Calculations on Cs2TiI6 double perovskite with PET-MAD-S 1.6 (machine-learned potential) yield an E_f of -1.5 eV per atom.
Calculations on PdTe in P63mc with r2SCAN-L yield an E_f of -0.1 eV per atom. In the lab, PdTe (kotulskite, P63/mmc) shows a formation enthalpy of -37.7 kJ/mol, or -0.195 eV/atom (298.15 K).
With r2SCAN, we obtain for rhombohedral Cd6 Hg1 S7 in #160 an E_f of -0.7 eV per atom.
Calculations on SrAuAs in P63/mmc with PBEsol yield an E_f of -0.9 eV per atom.
Calculations on cubic Co1 O6 Pb2 Sb1 in #225 with PBEsol yield an E_f of -1.2 eV per atom.
With SevenNet-0 (machine-learned potential), we obtain for hexagonal Ga1 Ge5 Mn6 Zr1 in #187 an E_f of -0.3 eV per atom.
With HSE06, we obtain for tetragonal N1 Nb1 O2 Sr1 in #123 (remark: doubtful: it includes the strain energy of another functional's geometry) an E_f of -2.3 eV per atom.
With r2SCAN, we obtain for tetragonal Cd1 Ge1 In2 Sb4 in #121 an E_f of -0.1 eV per atom.
With PET-OMat-S (machine-learned potential), we obtain for orthorhombic Nb3 Ta3 W2 in #44 an E_f of 0.0 eV per atom.
Calculations on monoclinic Cu3 O1 P1 Se3 in #8 with r2SCAN yield an E_f of -0.4 eV per atom.
With HSE06, we obtain for rhombohedral Au3 Cu2 in #166 an E_f of 0.0 eV per atom.
Calculations on tetragonal O1 Se2 Te1 Y1 in #129 with PBEsol yield an E_f of -1.6 eV per atom.
With PBEsol, we obtain for orthorhombic Al1 As1 In3 P3 in #38 an E_f of -0.3 eV per atom.
Calculations on Au2CuSn in Fm-3m with PBEsol yield an E_f of 0.0 eV per atom.
With PET-OMat-S (machine-learned potential), we obtain for Ta7Co6 μ phase an E_f of -0.3 eV per atom.
Calculations on HfZr2S2Te3Se in P1 with PET-MAD-S 1.6 (machine-learned potential) (remark: doubtful: it includes the strain energy of another functional's geometry) yield an E_f of -1.4 eV per atom.